Calculated properties

Cu substituting for Ni at the Σ9 (221)[1-10] symmetric tilt grain boundary in CsCl-type NiAl, one solute atom per 0.74 nm² by GGA-PBEsol (remark: not checked against measurements) -> energy change on moving the solute from a substitutional site in bulk NiAl to the most stable segregation site -0.35 eV